Task: estimate the GGA-PBEsol result for NiPtSi2 (space group Pmn21) (-1.5% uniaxial strain along [010]).
Answer: lattice parameter along the a axis 3.524 Å, b-axis lattice constant 5.260 Å, c 5.771 Å, density 9.621 g/cm^3, avg. NN distance r_NN 2.344 Å and minimum first-shell distance around Ni 2.352 Å

Q: What does r2SCAN+rVV10 give for Ga2SeS (space group P-6m2) (-3.6% biaxial strain in the (0001) plane)?
A: The lattice parameter along the a axis is 3.535 Å, the c is 16.13 Å, the density is 4.766 g/cm^3, the avg. NN distance r_NN is 2.358 Å, the minimum first-shell distance around Ga is 2.316 Å and the maximum distance from Ga to its first-shell neighbors is 2.433 Å.